DFT results

According to r2SCAN+rVV10 on rescaled rev-vdW-DF2 geometries, Nb in place of one Al atom in the top plane of the Al/Ni-terminated NiAl(110) surface (remark: the same calculation in rev-vdW-DF2 missed its lab check on pure metals) has a formation energy of substitutional Nb on the Al site (referenced to the elemental solids) of 1.41 eV and an energy of segregation from the corresponding site 4.2 Å deep to this site (negative if favorable) of -0.24 eV.